{"formula": "KLiTa2O6", "sg": "R32", "xc": "DFT (PBEsol)", "remark": "without LO-TO splitting", "highest Γ-point phonon frequency [cm^-1]": 931}
{"formula": "Ge2Sb2SeTe4", "sg": "Cm", "case": "-4.5% biaxial strain in the (010) plane", "xc": "MACE-MPA-0 (machine-learned potential)", "average volume per atom [Å3/atom]": 29.3}
{"formula": "SiC7", "sg": "P-43m", "case": "-1% biaxial strain in the (001) plane", "xc": "DFT (PBE)", "E_strained − E_unstrained [meV/atom]": 3.600, "average in-plane stress (tensile positive) [GPa]": -8.240}
{"formula": "TiW", "sg": "Pm-3m", "xc": "SevenNet-l3i5 (machine-learned potential)", "average volume per atom [Å3/atom]": 15.9}
{"formula": "HfGe5N8", "sg": "R-3m", "xc": "DFT-LDA", "average electron effective mass [mₑ]": 0.21}
{"formula": "CuSnO2", "case": "freestanding sheet, -0.75% biaxial strain in its plane", "xc": "DFT (PBE)", "E_strained − E_unstrained [meV/atom]": 1.790}
{"formula": "K2LiVS4", "sg": "Fddd", "case": "+1% biaxial strain in the (001) plane", "xc": "PBEsol+U", "average electron effective mass [mₑ]": 1.81}
{"formula": "HfGeSi2O8", "sg": "I-4m2", "case": "+2% biaxial strain in the (110) plane, other dimensions held", "xc": "SevenNet-0 (machine-learned potential)", "E_strained − E_unstrained [meV/atom]": 11.05, "average in-plane stress (tensile positive) [GPa]": 8.223}
{"formula": "Nb2CN", "sg": "R-3m", "case": "-0.5% biaxial strain in the (10-10) plane", "xc": "DFT-LDA", "average DOS within approximately ±0.2 eV of the Fermi level [states/eV per atom]": 0.317, "⟨vF⟩ [10⁵ m/s]": 7.354}
{"formula": "SnGe", "sg": "R-3m", "case": "+3% biaxial strain in the (0001) plane", "xc": "DFT (PBEsol)", "εzz (z normal to the (0001) plane) [%]": -1.414}
{"formula": "ordered InP0.5As0.5", "sg": "R-3m", "xc": "PW91", "average DOS within approximately ±0.2 eV of the Fermi level [states/eV per atom]": 0.578, "⟨vF⟩ [10⁵ m/s]": 6.608}
{"formula": "Sc3InAlN5", "sg": "Cm", "xc": "r2SCAN meta-GGA", "remark": "without LO-TO splitting", "highest Γ-point phonon frequency [cm^-1]": 661}
{"formula": "Rb2Te", "sg": "P63/mmc", "case": "on the lattice of K2Te", "xc": "HSE06@PBE", "calculated lowest direct bandgap [eV]": 2.969}
{"formula": "Sc5AlN6", "sg": "P31m", "xc": "PET-MAD-S 1.6 (machine-learned potential)", "shear modulus (VRH average) [GPa]": 71.14, "Hill-averaged Young's modulus [GPa]": 185.4, "elastic stiffness coefficient c11 [GPa]": 225.7, "elastic stiffness coefficient c12 [GPa]": 166.5, "elastic stiffness coefficient c13 [GPa]": 88.58, "elastic stiffness coefficient c33 [GPa]": 276.8}
{"formula": "ordered In0.5Ga1.5O3", "sg": "R3", "case": "+2.4% biaxial strain in the (0001) plane", "xc": "GFN1-xTB (tight binding)", "average in-plane stress (tensile positive) [GPa]": 5.846}
{"formula": "Ca2NbWO6", "sg": "P4/m", "case": "at 8 GPa", "xc": "DFT-LDA", "average volume per atom [Å3/atom]": 11.3}